Computed values

Compound; Case; Functional; Remark; min E_seg vs. substitutional solute in bulk WSi2 (E_seg < 0: segregation favored) [eV]
P-for-Si substitution at the CSL interface of tetragonal WSi2(110) and TiN(111) (Ti-terminated); Γ = 1/0.71 atoms/nm², 4:9 interface supercell, twisted by 0.2°, TiN lattice strained 1.2% and 0.4%; GGA-PBEsol; "not checked against measurements; an idealized interface, with no sites tried inside the TiN"; -0.76
S occupying Si sites at the (211) twin boundary of C11b WSi2; one solute per 0.85 nm² of boundary area; RPBE; not checked against measurements; -1.21